At the r2SCAN level, a hydrogen interstitial (H<sub>i</sub>) in UNi<sub>4</sub>In (F-43m, no. 216) shows a binding energy of a single interstitial H atom of 0.00 eV, a relaxation volume of one H interstitial of 4.6 Å3 and a change in total magnetic moment of the cell on adding one H atom of 0.00 μB.